Calculated properties

Q: What does PBEsol on HSE06 geometries give for a pair made of In at the Hf position and the O vacancy (In<sub>Hf</sub>–V<sub>O</sub>) in monoclinic HfO<sub>2</sub> (charge +2, spin 1/2, on the O site with 3 Hf at a mean 2.08 Å, about C1 symmetry, nucleus: In with 6 O at 2.09 to 2.22 Å, part of the defect, 2.2 Å from the atom with the most spin) (remark: the sign means little, as η is near 1)?
A: The indium-115 quadrupole coupling constant eQV_zz/h is -186 MHz.

Task: estimate the HISS result for Hg at the Zr position (Hg<sub>Zr</sub>) in baddeleyite (O<sub>2</sub>Zr) (overall spin moment 0 μB when the defect charge is 0, 1 μB when it is -1, metastable arrangement when it is -1) (remark: one charge is never the lowest (negative U); the host also self-traps holes; such values missed their lab check).
Answer: vertical emission energy for radiative hole capture at charge state -1 3.14 eV and Franck-Condon photoionization energy for hole release from charge 0 6.11 eV

Task: estimate the LAK on r2SCAN geometries result for the metal with the most spin at an O vacancy holding one H (charge 0; with one electron trapped on metals) in amorphous phase of In-Ga-Zn-O with 1:3:2 cation stoichiometry (remark: not checked against measurements; a learned potential made the glass; the isotropic part lacks core polarization; such forms are almost never the stable ones; some sites may ionize in a larger cell).
Answer: isotropic ⁶⁹Ga hyperfine coupling (mean over 14 sites where that is Ga) 2135 MHz, isotropic ⁶⁹Ga hyperfine coupling (lowest of 14 sites where that is Ga) 1101 MHz, isotropic ⁶⁹Ga hyperfine coupling (highest of 14 sites where that is Ga) 3825 MHz and scatter (1σ) of the isotropic ⁶⁹Ga hyperfine coupling (over 14 sites where that is Ga) 758 MHz

Q: What does r2SCAN ΔSCF give for a hydroxyl's O at an O vacancy holding two H (charge +2) in amorphous In-Ga-Zn oxide (In:Ga:Zn = 3:1:1) (remark: a learned potential made the glass; without the cell's charged background, about 0.2 eV higher per unit of positive charge)?
A: The O 1s BE shift vs. the defect-free film's O mean (average of 4 sites) is 1.44 eV, the shift in O 1s core-electron binding energy (ΔCEBE) from the O average of the film without defects, minimum of 4 sites is 0.53 eV and the O 1s BE shift vs. the defect-free film's O mean (highest of 4 sites) is 1.99 eV.

Q: What does HSE06 ΔSCF on r2SCAN+rVV10 geometries give for a C atom (in C3H5O2; bonded to 3 H and C) of reacted EtCOOH (split into C3H5O2 (on Si) and H (on O)) on dried amorphous SiO2, with strained, exposed Si and 1.4 free OH per nm² (coverage 0.69 per nm²) (remark: its lab check passed, but had no case like this; one small patch, and a learned potential made the glass; the surface is metastable, as it has a lower form; other products may be lower)?
A: The BE(C 1s) relative to E<sub>vac</sub> of the surface prior to adsorption (single-line experimental calibration) is 291.22 eV.

Task: estimate the B2GP-PLYP-D3(BJ)//ωB97X-D3(BJ) result for the fragmentation of an isolated RhH(PF<sub>3</sub>)<sub>3</sub> molecule into RhH(PF<sub>3</sub>)<sub>2</sub>⁻ and PF<sub>3</sub> upon electron attachment (remark: not checked against measurements).
Answer: thermodynamic energy threshold E<sub>thr</sub> at 0 K 0.05 eV

Q: What does r2SCAN meta-GGA give for brittle cleavage on a (111) plane containing an interstitial hydrogen layer in Cu (Fm-3m, No. 225) (hydrogen sheet concentration 36.17/nm², equivalent to 2 in each primitive planar cell, neutral supercell, to be split at an interlayer distance of 2.06 Å, H in the still intact crystal) (remark: the guests by themselves already part the crystal)?
A: The Bader charge on H is -0.26 e, the distance from hydrogen to the closest copper atom (lesser of 2 distinct values) is 1.687 Å, the shortest H-Cu interatomic distance, higher of 2 distinct values is 1.688 Å and the sheet-normal dilatation is 2.07 Å.

Task: estimate the PBEsol on HSE06 geometries result for C at the Al position (C<sub>Al</sub>) in alpha-Al<sub>2</sub>O<sub>3</sub> (charge +3, spin 1, about C1 symmetry, nucleus: O with 4 Al at 1.87 to 2.06 Å, 2.44 Å from the atom with the most spin).
Answer: isotropic part of the ¹⁷O hyperfine tensor -7.10 MHz, oxygen-17 anisotropic hyperfine constant b, defined by A∥ = a + 2b -15.7 MHz and Voronoi spin population of the atom 0.195 electrons

Task: estimate the transition-state theory on r2SCAN+rVV10 result for one CO molecule in organosilicate glass (SiCOH) with CH3/Si = 2/3 (Si<sub>27</sub>C<sub>18</sub>O<sub>45</sub>H<sub>54</sub> model) (at one supercell's bottleneck, with a closest O–H contact of 2.39 Å and its centre 1.38 Å from the nearest atom of the empty host) (remark: not checked against measurements; the glass is a bond-switching model; one of the path's saddles is unconfirmed, so the barrier may be too low; uncertain by an order of magnitude or more; a real film may be far more permeable).
Answer: decimal logarithm of the permeability P (mol m⁻¹ s⁻¹ Pa⁻¹) of that simulation cell in the dilute-gas limit at 25 °C -18.7, decimal logarithm of the permeability P (mol m⁻¹ s⁻¹ Pa⁻¹) of that simulation cell in the dilute-gas limit at 200 °C -17.1 and decimal logarithm of the permeability P (mol m⁻¹ s⁻¹ Pa⁻¹) of that simulation cell in the dilute-gas limit at 400 °C -16.2

Q: What does PW6B95-D3(BJ)//ωB97X-D3(BJ) give for the gas-phase insertion HfF4 + SiH2 → Hf(SiH2F)F3 (remark: the same calculation in ωB97M-V missed its lab check on transition metals' reaction enthalpies)?
A: The enthalpy of reaction at 298 K is -125.1 kJ mol⁻¹.

Q: What does DD-PBE0 on HSE06 geometries give for a pair made of N at the O position and the Zn self-interstitial (N<sub>O</sub>–Zn<sub>i</sub>) in wurtzite OZn (P6<sub>3</sub>mc, No. 186) (charge +2, spin 1/2, about C1 symmetry, nucleus: Zn with 3 O at 1.95 to 1.97 Å and 1 N at 2.09 Å, 2.09 Å from the atom with the most spin) (remark: the isotropic part lacks core polarization)?
A: The ⁶⁷Zn Fermi contact parameter a is -12.5 MHz and the ⁶⁷Zn dipolar hyperfine coupling T (A∥ = a<sub>iso</sub> + 2T) is 6.25 MHz.

Task: estimate the r2SCAN on r2SCAN+rVV10 geometries result for Ta in place of Ga at the 180° domain wall on (10-10) in wurtzite GaN (the zigzag inversion boundary IDB*, charge +2, one defect per 99 Å² of wall) (remark: not checked against measurements; uncorrected for its images' field, which can attract the wall).
Answer: defect binding energy at the domain wall, where positive values favor binding 0.202 eV and defect energy offset between the two domains, magnitude 0.000 eV